Calculated properties

Compound; Space group; System; Theory; Result
tetragonal FeMnNbSc; P4₂/mmc; +3% biaxial strain in the (001) plane; PBEsol+SOC; "density of states within about 0.2 eV of the Fermi level 0.937 states/eV per atom; largest spin moment on one atom 0.528 μB; largest orbital moment on one atom, in size 0.019 μB"
tetragonal W₈Nb; I4/mmm; +1.5% biaxial strain in the (001) plane; GGA-PBEsol; "density of states within about 0.2 eV of the Fermi level 0.415 states/eV per atom; energy relative to the unstrained cell 12.31 meV/atom; mean in-plane stress, positive in tension 8.035 GPa"